Simulation summary

When monoclinic Zr₅VC₆ (space group C2/m, no. 12) (under biaxial strain of -2.25% in the (001) plane) is calculated with MS-PBEl, the density of electronic states g(E) within roughly 0.4 eV on either side of the Fermi level is 0.256 states/eV per atom.
When trigonal Rh₂Cu₄Al₉ (space group P3̄m1, no. 164) is calculated with MS-PBEl, the density of electronic states g(E) within roughly 0.4 eV on either side of the Fermi level is 0.207 states/eV per atom.
We ran GAM on tetragonal Hf₄CoNi₃Ge₄ (space group I4̄2m, no. 121) (+2% (001) biaxial strain, out-of-plane dimension fixed) and found that its density of electronic states g(E) within roughly 0.4 eV on either side of the Fermi level is 0.652 states/eV per atom.
When monoclinic NbZrN₂ (space group C2/m, no. 12) is calculated with GGA-PBEsol, the density of electronic states g(E) within roughly 0.4 eV on either side of the Fermi level is 0.390 states/eV per atom.
When Ag5Pd5Sn2 (space group Pmmm) (Pmmm order with 33% unlike pairs) is calculated with WC, the density of electronic states g(E) within roughly 0.4 eV on either side of the Fermi level is 0.355 states/eV per atom.
We ran OFR2 on cubic BaRhSi (space group P2₁3, no. 198) and found that its density of electronic states g(E) within roughly 0.4 eV on either side of the Fermi level is 0.692 states/eV per atom.
When monoclinic ZrMo₂SnSe₈ (space group P2/m, no. 10) (at a pressure of 1 GPa) is calculated with GFN1-xTB (tight binding) (remark: doubtful: it relaxed to a cell whose proportions differ from the given one's by over 8%), the density of electronic states g(E) within roughly 0.4 eV on either side of the Fermi level is 0.542 states/eV per atom.
When trigonal Al₃B₅Sb₅As₃ (space group P3m1, no. 156) is calculated with GGA-PBEsol, the density of electronic states g(E) within roughly 0.4 eV on either side of the Fermi level is 0.172 states/eV per atom.
We ran r²SCAN on La5ZnPb3 (space group P63/mcm) (+0.8% biaxial strain in the (0001) plane) and found that its density of electronic states g(E) within roughly 0.4 eV on either side of the Fermi level is 1.020 states/eV per atom, its strain energy is 1.411 meV atom⁻¹ and its average in-plane stress (σ_xx + σ_yy)/2 (tensile > 0) is 0.847 GPa.
We ran r2SCAN+D3(BJ)-ATM on tetragonal V₃Se (space group I4̄2m, no. 121) (in the unit cell of V₃S) and found that its density of electronic states g(E) within roughly 0.4 eV on either side of the Fermi level is 0.771 states/eV per atom.
We ran LDA on rhombohedral Y₆FeO₁₂ (space group R3̄, no. 148) and found that its density of electronic states g(E) within roughly 0.4 eV on either side of the Fermi level is 0.585 states/eV per atom, its spin polarization around the Fermi energy is -8.12 % and its highest spin moment of any atom is 2.302 Bohr magnetons.
We ran WC on cubic LiZrPdGa (space group P4̄3m, no. 215) and found that its density of electronic states g(E) within roughly 0.4 eV on either side of the Fermi level is 0.289 states/eV per atom.
When orthorhombic TiTaO₄ (space group Cmc2₁, no. 36) is calculated with GGA-PBEsol, the density of electronic states g(E) within roughly 0.4 eV on either side of the Fermi level is 0.379 states/eV per atom, the spin polarization around the Fermi energy is 49.63 % and the highest spin moment of any atom is 0.806 Bohr magnetons.
We ran PBEsol+SOC on cubic Cu₆InO₈ (space group Fm3̄m, no. 225) and found that its density of electronic states g(E) within roughly 0.4 eV on either side of the Fermi level is 0.455 states/eV per atom.
When trigonal PdRu₆Sn₄ (space group P3m1, no. 156) (at a pressure of 3 GPa) is calculated with vdW-DF2, the density of electronic states g(E) within roughly 0.4 eV on either side of the Fermi level is 1.066 states/eV per atom, the spin polarization around the Fermi energy is -12.14 % and the highest spin moment of any atom is 1.068 Bohr magnetons.
We ran GGA-PBEsol on tetragonal Sc₄CoRu₃C₈ (space group I4̄2m, no. 121) and found that its density of electronic states g(E) within roughly 0.4 eV on either side of the Fermi level is 0.434 states/eV per atom.
We ran GGA-PBEsol on Mg4Nb4FeRu3Ni4 (space group P-43m) and found that its density of electronic states g(E) within roughly 0.4 eV on either side of the Fermi level is 0.777 states/eV per atom.
We ran GGA-PBEsol on SnPbGe2 (space group Pmn21) and found that its density of electronic states g(E) within roughly 0.4 eV on either side of the Fermi level is 0.152 states/eV per atom and its total energy with respect to the Pmc21-ordered phase is 0.779 meV atom⁻¹.
When monoclinic Cs₂NiRhS₄ (space group P2/c, no. 13) (-3% [010] uniaxial strain) is calculated with r²SCAN, the density of electronic states g(E) within roughly 0.4 eV on either side of the Fermi level is 0.298 states/eV per atom, the spin polarization around the Fermi energy is 93.21 %, the highest spin moment of any atom is 0.960 Bohr magnetons, the strain energy is 6.479 meV atom⁻¹ and the longitudinal stress in uniaxial tension (+) or compression (−) is -3.010 GPa.
We ran r²SCAN on monoclinic CoSbS (space group P2₁/c, no. 14) and found that its density of electronic states g(E) within roughly 0.4 eV on either side of the Fermi level is 0.185 states/eV per atom.
When IrCu11 (space group P-62m) is calculated with BEEF-vdW, the density of electronic states g(E) within roughly 0.4 eV on either side of the Fermi level is 0.425 states/eV per atom.
We ran LDA on cubic Mg₄Rh₈Al₃Si (space group Pm3̄m, no. 221) (remark: doubtful) and found that its density of electronic states g(E) within roughly 0.4 eV on either side of the Fermi level is 0.268 states/eV per atom.
We ran LDA on trigonal ordered ZrS₁.₂₅Se₀.₅Te₀.₂₅ (space group P3m1, no. 156) (at a pressure of 8 GPa) (remark: doubtful: the average over energy may be far from the value at the Fermi level itself, and can even change the other way) and found that its density of electronic states g(E) within roughly 0.4 eV on either side of the Fermi level is 0.453 states/eV per atom.
When trigonal Mn₂Co₃Zn (space group P3̄m1, no. 164) is calculated with GGA-PBEsol, the density of electronic states g(E) within roughly 0.4 eV on either side of the Fermi level is 1.004 states/eV per atom, the spin polarization around the Fermi energy is 55.28 % and the highest spin moment of any atom is 2.519 Bohr magnetons.